{"compound": "amorphous SiO2 with 4.1 OH per nm²", "system": "reaction O-H* + O-Zr(NMe2)3* → (O)2Zr(NMe2)2* + HNMe2 (later ligand exchange; following O-H* + Zr(NMe2)4 → O-Zr(NMe2)3* + HNMe2; the grafted Zr is bonded to one O of the surface), 1.45 nm² cell", "method": "r²SCAN+rVV10", "remark": "one patch of a glass that a learned potential made", "ΔZPE‡ [eV]": -0.08}
{"compound": "Al₂SiO₅ with an amorphous structure", "system": "reaction Si-O + HF → Si-F + H-O of one molecule with one Si-O bond, single typical site, bond length 1.7 Å, target Si coordination: 4 O, leaving O coordination: 2 Si and 1 Al, angles to the bond at O: 92°, 139°", "method": "transition-state theory on r²SCAN+rVV10", "remark": "not checked against measurements; a learned potential made the glass; other bonds change too; the search is unsure in glasses with a metal; includes a lasting rearrangement of the glass; no tunnelling or back reaction", "reaction rate per bond at 400 °C in equilibrium with a gas reservoir at 1 bar (log10 of the value in s⁻¹)": -2.1, "reaction rate per bond at 900 °C in equilibrium with a gas reservoir at 1 bar (log10 of the value in s⁻¹)": 1.2}
{"compound": "gaseous PdF2", "system": "name: palladium difluoride", "method": "B2GP-PLYP-D3(BJ)//ωB97X-D3(BJ)", "remark": "the singlet is spin-contaminated, so the true gap may differ much; a ground state's spin is unsure", "ΔE_elec(singlet − triplet) [eV]": 0.10}
{"compound": "Ti₈C₅", "space_group": "No. 166", "system": "r2SCAN-optimized geometry", "method": "r²SCAN + Boltzmann transport with a constant relaxation time", "remark": "this method missed its lab check on Hall coefficients for a constant mean free path", "low-field ordinary Hall constant at 295 K for a field applied along the a direction (positive if hole-like) [×10⁻¹⁰ m³/C]": 7.33, "ordinary part of the weak-field Hall coefficient at 295 K for H//c (RH < 0 if electron-like) [×10⁻¹⁰ m³/C]": 1.79, "direction-averaged ordinary low-field Hall coefficient RH at 295 K (negative for electrons) [×10⁻¹⁰ m³/C]": 5.48}
{"compound": "180° ferroelectric domain wall lying in the (112̄0) plane of wurtzite BeO", "system": "armchair inversion domain boundary", "method": "DFT (r2SCAN)", "remark": "not checked against measurements", "σDW [mJ/m²]": 245.8, "domain-wall migration barrier per unit area [mJ/m²]": 295.1, "change in polarization across the domain wall [μC/cm2]": 247.8}
{"compound": "Sc5Pt9Si7", "space_group": "P-6", "system": "r2SCAN structure", "method": "PBEsol + Boltzmann transport with a constant mean free path", "remark": "not checked against measurements", "relative resistivity change in a transverse magnetic field (orbital effect, averaged over three axes, B times mean free path of 100 T nm) [%]": 1.1, "relative resistivity change in a transverse magnetic field (orbital effect, averaged over three axes, B times mean free path of 1000 T nm) [%]": 51, "orbital Δρ∥/ρ0 averaged over three axes at Bℓ = 100 T·nm [%]": 0.55, "orbital Δρ∥/ρ0 averaged over three axes at Bℓ = 1000 T·nm [%]": 23}
{"compound": "Y (single atom) / free-standing pristine 1L 1T-SnS₂", "method": "rev-vdW-DF2 on r²SCAN+rVV10 geometries", "remark": "not checked against measurements; a lower path may be missing", "trans-sheet penetration energy barrier measured from the deepest adsorption or binding site [eV]": 3.57}
{"compound": "Ge(110) surface covered with adsorbed hydrogen", "system": "reaction Si3H8(g) + H* → SiH3* + Si2H6(g) (exchange with a surface group; the two bonds swap partners) at a surface Ge atom, surface cell area 1.36 nm²", "method": "transition-state theory on HSE06-D3(BJ)//r²SCAN+rVV10", "remark": "not checked against measurements; a lower path may exist", "log10 of the reaction rate per free site in s⁻¹ from the gas at 1 Torr and 300 °C": -13.8, "log10 of the reaction rate per free site in s⁻¹ from the gas at 1 Torr and 400 °C": -11.5, "log10 of the reaction rate per free site in s⁻¹ from the gas at 1 Torr and 500 °C": -9.8, "common logarithm of the rate constant in s⁻¹ for the adsorbed reactant to cross the barrier at 300 °C": -6.4, "common logarithm of the rate constant in s⁻¹ for the adsorbed reactant to cross the barrier at 400 °C": -3.6, "common logarithm of the rate constant in s⁻¹ for the adsorbed reactant to cross the barrier at 500 °C": -1.6}
{"compound": "short-circuited NbN(111)/HfO₂(001)/NbN(111) capacitor with a polar Pca2_1 film and N-terminated electrodes", "system": "8-cation-layer film, NaCl-type NbN coherently strained to it, single domain, atomically abrupt interfaces, cubic fluorite as the polarization reference", "method": "RPBE on r²SCAN+rVV10 geometries", "remark": "the same calculation in r2SCAN+rVV10 missed its lab check; an electrode reconstructed; includes any change in the interface's bonding", "ΔφBn on switching P from pointing toward the electrode to pointing away from it [eV]": -0.95}
{"compound": "adsorbate-free Ru (0001) facet", "system": "surface Ru atom (bonded to H and 9 Ru, and to C and Si of the adsorbate; level with the adsorbate-free surface's top heavy atom) beside reacted SiMe2Cl2 (split into C2H6ClSi (on Ru) and Cl (on Ru)), adsorbed at an areal density of 0.99/nm²", "method": "RPBE ΔSCF on r²SCAN+rVV10 geometries", "remark": "its lab check passed, but had no case like this; other products may be lower", "BE(Ru 3d5/2) relative to the Fermi edge with single-line experimental calibration [eV]": 279.73, "Ru 3d5/2 binding energy shift relative to the substrate peak [eV]": -0.26}
{"compound": "gas-phase reaction SiBrI3 → SiBrI2 + I", "method": "a collision-limit estimate on CCSD(T)//PBE0-D3(BJ) with Lindemann falloff", "remark": "not checked against measurements", "log k upper limit (base 10, k in s⁻¹) at 300 °C and 100 Pa N₂": -9.5}
{"compound": "gas-phase I atom loss from BaI⁺ to form Ba⁺", "method": "ωB97M-V//ωB97X-D3(BJ)", "remark": "not checked against measurements; the ion may have a lower form", "E_diss at 0 K [eV]": 3.37}
{"compound": "ScSi", "space_group": "Cmcm", "system": "(021) surface, outer planes as cut: Si/Sc/Sc/Si at depths of 0.0/1.1/1.3/2.4 Å, axes: 4.0 × 9.9 × 3.7 Å", "method": "r²SCAN+rVV10//rev-vdW-DF2", "remark": "not checked against measurements", "surface formation energy [J/m²]": 1.89}
{"compound": "reaction Mo(N(CH3)2)4(g) + 4 CH3OH(g) → Mo(s) + 4 HCN(g) + 4 CO(g) + 12 H2(g) + 4 CH3(g)", "method": "CCSD(T) with measured sublimation enthalpies", "298 K reaction enthalpy [eV]": 13.84}
{"compound": "strained Si(001)-2x1:Cl (+1.5% in-plane, negative for compression)", "system": "reaction SiCl2(g) + Cl* → SiCl3* (insertion in a surface bond) at a surface Si atom, surface cell area 2.44 nm²", "method": "ωB97M-V//r²SCAN+rVV10", "remark": "not checked against measurements", "activation barrier relative to the adsorbed state [eV]": 0.49, "apparent activation energy (TS relative to the separated reactants) [eV]": 0.18, "reverse activation energy [eV]": 1.77, "overall energy barrier (largest rise from any state to a later one) [eV]": 0.49}
{"compound": "one N atom replacing one O atom in amorphous In-Ga-Zn oxide (In:Ga:Zn atomic ratio 1:3:2)", "system": "at an O site with original bond lengths of 1.86 and 1.89 Å (Ga–O) and 2.19 Å (In–O)", "method": "HSE06 (relaxed in HSE06)", "remark": "a learned potential made the glass; not checked against measurements, and a related check on crystals missed; one site in one model", "(−/0) charge transition level below the CBM [eV]": 1.75, "(−/0) charge transition level above the VBM [eV]": 1.11}